{"formula": "Y2(CO3)3", "sg": "I213", "xc": "DFT-r2SCAN", "shortest C–O bond length [angstrom]": 1.28, "shortest Y–O bond length [angstrom]": 2.35}
{"formula": "SrU2S5", "sg": "P21/c", "xc": "DFT-r2SCAN", "hull distance [meV per atom]": 0.0, "E_coh [eV atom⁻¹]": 5.46, "mass per unit volume [g/cm^3]": 6.54, "formation enthalpy with spin-orbit coupling [eV atom⁻¹]": -2.021}
{"formula": "RbPd2O3", "sg": "R-3m", "case": "600 K", "xc": "DFT-r2SCAN", "κL along a [W m-1 K-1]": 4.3, "lattice thermal conductivity κl in the b direction [W m-1 K-1]": 4.3, "lattice thermal conductivity κl in the c direction [W m-1 K-1]": 1.1}
{"formula": "BaCuO2", "sg": "Cmcm", "xc": "DFT-r2SCAN", "remark": "without LO-TO splitting", "highest Γ-point phonon frequency [cm⁻¹]": 576}
{"formula": "AgAl3As2Se2", "sg": "P-4m2", "case": "hole-type charge carriers", "xc": "r2SCAN with spin–orbit coupling", "maximum PF/τ at 300 K [×10¹⁰ W/(m K² s)]": 16, "maximum PF/τ at 600 K [×10¹⁰ W/(m K² s)]": 36, "maximum PF/τ at 900 K [×10¹⁰ W/(m K² s)]": 47}
{"formula": "Ba4SbPO", "sg": "I4mm", "xc": "r2SCAN+rVV10", "formation energy per atom [eV atom⁻¹]": -1.8}
{"formula": "Ba4SrS5", "sg": "Immm", "xc": "r2SCAN+rVV10", "remark": "without LO-TO splitting", "highest Γ-point phonon frequency [cm⁻¹]": 247}
{"formula": "Li3PS4", "sg": "Pmn21", "case": "hole-type charge carriers", "xc": "r2SCAN with spin–orbit coupling", "600 K Seebeck coefficient when doped to 1e+18 carriers per cubic centimeter [μV K⁻¹]": 727, "600 K Seebeck coefficient when doped to 1e+19 carriers per cubic centimeter [μV K⁻¹]": 529, "600 K Seebeck coefficient when doped to 1e+20 carriers per cubic centimeter [μV K⁻¹]": 335, "600 K Seebeck coefficient when doped to 1e+21 carriers per cubic centimeter [μV K⁻¹]": 165}
{"formula": "rhombohedral ZnIn2S4", "sg": "R3m", "xc": "r2SCAN+rVV10 and r2SCAN", "highest longitudinal piezoelectric constant e [C/m2]": 1.09, "longitudinal d_max [pC/N]": 17.8, "largest shear piezoelectric modulus d [pC/N]": 13.9, "magnitude of dh [pC/N]": 15.7, "maximum longitudinal piezoelectric voltage coefficient [mV m/N]": 141, "largest electromechanical coupling k_t² [%]": 14.5}
{"formula": "In7AlP8", "sg": "F-43m", "xc": "HSE06 with spin–orbit coupling", "intrinsic electron or hole concentration at 900 K [per cm³]": 5.6e+14}
{"formula": "Cu2ZrTeSeS", "sg": "C2/m", "case": "300 K", "xc": "DFT-r2SCAN", "v_median of heat carriers along the axis of largest κ [km s⁻¹]": 1.6, "median phonon scattering time for heat-carrying modes in the direction of best heat conduction [ps]": 13}
{"formula": "In2SiS3", "sg": "P-1", "xc": "HSE06 with spin–orbit coupling", "largest principal value of the undoped σ/τ tensor at 600 K [×10¹⁸ per Ω m s]": 0.00070, "largest principal value of the undoped σ/τ tensor at 900 K [×10¹⁸ per Ω m s]": 0.032, "relaxation-time-normalized conductivity at 600 K (undoped, second-highest principal value) [×10¹⁸ per Ω m s]": 0.00041, "relaxation-time-normalized conductivity at 900 K (undoped, second-highest principal value) [×10¹⁸ per Ω m s]": 0.018, "undoped conductivity-to-relaxation-time ratio in the third most conductive principal direction at 600 K [×10¹⁸ per Ω m s]": 8.1e-05, "undoped conductivity-to-relaxation-time ratio in the third most conductive principal direction at 900 K [×10¹⁸ per Ω m s]": 0.0041}